Calculated properties

bare Mo(110), reaction MoF6 → MoF4* + F* + F* at a full inhibitor layer of butanal (bound by butanal → C4H7O* + ½ H2; 5.9 per nm²), 1.54 nm² cell | r2SCAN+rVV10 (remark: not checked against measurements; the inhibitors move aside, over an unknown barrier) | reaction energy (from the separated reactants to the adsorbed products): -2.98 eV
Pt (111), bare, reaction Hf(NMe2)4 → C8H23HfN4* + H* (by C-H scission; Hf(NMe2)4 = tetrakis(dimethylamido)hafnium) at a full inhibitor layer of acetic acid (bound by AcOH → C2H3O2* + ½ H2; 7.2 per nm²), in-plane cell area 1.67 nm² | rev-vdW-DF2//r2SCAN+rVV10 (remark: not checked against measurements; a product has no bond to the surface, and might desorb; includes a rearrangement of the surface; the inhibitors move aside, over an unknown barrier) | reaction energy (from the separated reactants to the adsorbed products): -1.02 eV
Cu (111), bare, reaction C4H7O2* → C3H7* + CO2 at a full inhibitor layer of butanoic acid (bound by nPrCOOH → C4H7O2* + ½ H2; 6.1 per nm²), in-plane cell area 1.48 nm² | optB88-vdW//r2SCAN+rVV10 (remark: r2SCAN+rVV10 missed its lab check on layers' densities and losses; the gaseous product is hardly bound there) | reaction energy (to the adsorbed products): 2.42 eV
pristine TiN(100), reaction MoO2Cl2 → MoO2Cl* + Cl* at a full inhibitor layer of 2,2,6,6-tetramethyl-3,5-heptanedione (enol) (bound by Hthd → C11H19O2* + ½ H2; 1.7 per nm²), in-plane cell area 1.78 nm² | r2SCAN+rVV10 (remark: not checked against measurements; its electronic state is in doubt) | reaction energy (from the separated reactants to the adsorbed products): -4.21 eV
Ru (0001), bare, reaction HfCp2Me2 → C12H15Hf* + H* (by C-H scission; HfCp2Me2 = bis(cyclopentadienyl)dimethylhafnium) at a full inhibitor layer of acetic acid (bound by AcOH → C2H3O2* + ½ H2; 7.6 per nm²), less one molecule per cell,, in-plane cell area 1.57 nm² | rev-vdW-DF2//r2SCAN+rVV10 (remark: not checked against measurements; a product has no bond to the surface, and might desorb; includes a rearrangement of the surface; other bonds change too; the inhibitors move aside, over an unknown barrier) | reaction energy (from the separated reactants to the adsorbed products): 0.37 eV
OH-terminated amorphous Al<sub>2</sub>O<sub>3</sub> (7.2 OH nm⁻²), reaction O-H* + MoCl5 → O-MoCl4* + HCl at a full inhibitor layer of FC6H4NH2 (bound by FC6H4NH2 + OH* → C6H5NF* + H2O; 3.6 per nm²), in-plane cell area 1.11 nm² | r2SCAN+rVV10 (remark: not checked against measurements; one patch of a glass that a learned potential made; the slab has a lower form) | reaction energy (from the separated reactants to the separated products): 0.11 eV
OH-terminated amorphous HfO<sub>2</sub> (6.7 OH nm⁻²), reaction O-H* + Hf(NMe2)4 → O-Hf(NMe2)3* + HNMe2 (Hf(NMe2)4 = tetrakis(dimethylamido)hafnium) at a full inhibitor layer of 1-octanethiol (bound by OctSH + OH* → C8H17S* + H2O; 4.2 per nm²), less one molecule per cell,, in-plane cell area 1.19 nm² | rev-vdW-DF2//r2SCAN+rVV10 (remark: not checked against measurements; a surface atom is drawn up, over an unknown barrier; one patch of a glass that a learned potential made) | reaction energy (from the separated reactants to the adsorbed products): 0.56 eV
2×1 reconstruction of Si(100) with one NH<sub>2</sub> and one H coadsorbed on each dimer and NH<sub>2</sub> at the same end of every dimer in a row, reaction N-H* + MoO2Cl2 → N-MoO2Cl* + HCl, in-plane cell area 1.18 nm² | rev-vdW-DF2//r2SCAN+rVV10 (remark: not checked against measurements; the adsorbed by-product has given its proton to another atom) | reaction energy (from the separated reactants to the adsorbed products): -0.86 eV | desorption energy of the gaseous product: 0.85 eV
W (110), bare, reaction MoF6 → MoF5* + F* at a full inhibitor layer of ethanol (bound by EtOH → C2H5O* + ½ H2; 6.7 per nm²), less one molecule per cell,, in-plane cell area 1.48 nm² | optB88-vdW//r2SCAN+rVV10 (remark: not checked against measurements; the inhibitors move aside, over an unknown barrier; the reference layer relaxed to a lower form) | reaction energy (from the separated reactants to the adsorbed products): -1.87 eV
amorphous WO3 with 4.1 OH per nm² (a model of tungsten's native oxide), carrying the product of O-H* + Ru(EtCp)(dmpd) → O-Ru(EtCp)* + Hdmpd, reaction Ru(EtCp)* + H2 → RuH* + EtCpH, 1.46 nm² cell | rev-vdW-DF2//r2SCAN+rVV10 (remark: not checked against measurements; one patch of a glass that a learned potential made; the precursor's own reaction is doubtful) | reaction energy (from the separated reactants to the adsorbed products): 0.05 eV | reaction energy (from the separated reactants to the separated products, with the surface annealed): 2.49 eV
clean distorted cubic-phase TaN(100), reaction aniline → NHPh* + H* (by N-H scission, on the surface's metal atoms), in-plane cell area 1.54 nm² | rev-vdW-DF2//r2SCAN+rVV10 (remark: not checked against measurements; a structure isn't fully relaxed; its electronic state is in doubt; the ideal slab's distortion is peculiar to this cell) | reaction energy (from the separated reactants to the adsorbed products): -2.10 eV
amorphous SiO2 with 4.1 OH per nm², reaction O-[C4H12NSi]* + Mo(NMe2)4 → O-Mo(NMe2)3* + [C4H12NSi]NMe2 (Mo(NMe2)4 = tetrakis(dimethylamido)molybdenum) at a full inhibitor layer of bis(dimethylamino)dimethylsilane (bound by SiMe2(NMe2)2 + H* → SiC4H12N* + C2H7N; 2.1 per nm²), 1.45 nm² cell | optB88-vdW//r2SCAN+rVV10 (remark: not checked against measurements; one patch of a glass that a learned potential made; the slab has a lower form) | reaction energy (from the separated reactants to the separated products): 0.33 eV
bare Co(0001), reaction C2H5O* + H2O → EtOH + OH* at a full inhibitor layer of ethanol (bound by EtOH → C2H5O* + ½ H2; 5.4 per nm²), 1.47 nm² cell | r2SCAN+rVV10 (remark: this method missed its lab check on layers' densities and losses) | reaction energy (from the separated reactants to the adsorbed products): 0.01 eV | reaction energy (from the separated reactants to the separated products): 0.45 eV | desorption energy of the gaseous product: 0.44 eV
amorphous Si3N4 with 4.3 F and 4.3 NH per nm², reaction N-H* + RuCp2 → N-Ru(C5H5)* + CpH (RuCp2 = bis(cyclopentadienyl)ruthenium), 1.16 nm² cell | HSE06-D3(BJ)//r2SCAN+rVV10 (remark: not checked against measurements; its edge-sharing tetrahedra may be unusually reactive; one patch of a glass that a learned potential made; the slab has a lower form) | reaction energy (from the separated reactants to the adsorbed products): 0.82 eV | reaction energy (from the separated reactants to the separated products): 2.54 eV | desorption energy of the gaseous product: 1.71 eV
bare WC(0001), ending in W, reaction HfCp(NMe2)3 → Hf(NMe2)3* + C5H5* (HfCp(NMe2)3 = (cyclopentadienyl)tris(dimethylamido)hafnium), 0.88 nm² cell | rev-vdW-DF2//r2SCAN+rVV10 (remark: not checked against measurements) | reaction energy (from the separated reactants to the adsorbed products, with the surface annealed): -2.87 eV
wurtzite-type CoO(0001) surface with a bridging OH coverage of 5.7 nm⁻² (model of the native oxide of Co), reaction [C6H5N]H* + MoO2Cl2 → [C6H5N]MoOCl2(OH)* at a full inhibitor layer of aniline (bound by aniline + OH* → C6H6N* + H2O; 3.6 per nm²), in-plane cell area 1.40 nm² | optB88-vdW//r2SCAN+rVV10 (remark: not checked against measurements; other bonds change too; this method nearly closes the oxide's gap) | reaction energy (from the separated reactants to the adsorbed products): -1.23 eV
4H-SiC(0001) surface with one OH group bonded to each topmost Si, reaction O-H* + RuCp2 → O-Ru(C5H5)* + CpH (RuCp2 = bis(cyclopentadienyl)ruthenium), in-plane cell area 0.98 nm² | r2SCAN+rVV10 (remark: not checked against measurements; on the hexagonally stacked one of this polytype's two terraces) | reaction energy (from the separated reactants to the adsorbed products): 1.19 eV | reaction energy (from the separated reactants to the separated products): 1.58 eV | desorption energy of the gaseous product: 0.39 eV
Ge(100)-(2×1), with one H on each dimer atom, reaction Ge-H* + Si2H6 → Ge-SiH2(SiH3)* + H2, 1.28 nm² cell | ωB97M-V//r2SCAN+rVV10 with a CCSD(T) cluster correction (remark: not checked against measurements; other bonds change too) | reaction energy (from the separated reactants to the adsorbed products): -0.52 eV | reaction energy (from the separated reactants to the separated products): -0.46 eV | desorption energy of the gaseous product: 0.06 eV
Ir (111), bare, reaction C4H9S* → C4H9* + S* at a full inhibitor layer of butanethiol (bound by BuSH → C4H9S* + ½ H2; 5.7 per nm²), in-plane cell area 1.59 nm² | RPBE//r2SCAN+rVV10 (remark: r2SCAN+rVV10 missed its lab check on layers' densities and losses; the products may lie far above their lowest places) | reaction energy (to the adsorbed products): 0.49 eV
native oxide of molybdenum, modeled as amorphous MoO<sub>3</sub> with 4.1 OH per nm², reaction [C2H5O]* + MoO2Cl2 → Cl* + [C2H5O]MoO2Cl at a full inhibitor layer of ethanol (bound by EtOH + OH* → C2H5O* + H2O; 3.4 per nm²), in-plane cell area 1.46 nm² | HSE06-D3(BJ)//r2SCAN+rVV10 (remark: not checked against measurements; one patch of a glass that a learned potential made) | reaction energy (from the separated reactants to the adsorbed products): -0.48 eV | reaction energy (from the separated reactants to the separated products): 0.22 eV
amorphous Ta2O5 with 4.7 OH per nm², carrying the product of Ru(PhEt)(Et-chd) → RuC8H12* + C8H10* (and then C8H10 leaves to the gas), reaction Ru(Et-chd)* + H2 → Ru(H2)* + Et-chd (with the co-reactant's H-H bond parted), in-plane cell area 1.27 nm² | HSE06-D3(BJ)//r2SCAN+rVV10 (remark: not checked against measurements; one patch of a glass that a learned potential made; the precursor's own reaction is doubtful; the slab has a lower form) | reaction energy (from the separated reactants to the separated products): 0.98 eV
non-crystalline RuO<sub>2</sub> skin on Ru(0001) carrying 3.8 OH groups per nm² (native oxide of ruthenium, modelled), reaction O-H* + MoO2Br2 → O-MoOBr2(OH)*, in-plane cell area 1.57 nm² | optB88-vdW//r2SCAN+rVV10 (remark: not checked against measurements; its electronic state is in doubt; one patch of a glass that a learned potential made; other bonds change too) | reaction energy (from the separated reactants to the adsorbed products): -1.03 eV
bare C54-TiSi2(001), reaction C5H13O2Si* + H2O → C5H14O3Si + H* at a full inhibitor layer of trimethoxy(propyl)silane (bound by Si(nPr)(OMe)3 → SiC5H13O2* + CH3O*; 1.3 per nm²), 1.57 nm² cell | RPBE//r2SCAN+rVV10 (remark: r2SCAN+rVV10 missed its lab check on layers' densities and losses; other bonds change too; the slab has a lower form) | reaction energy (from the separated reactants to the adsorbed products): -0.23 eV | reaction energy (from the separated reactants to the separated products): -0.79 eV | desorption energy of the gaseous product: -0.56 eV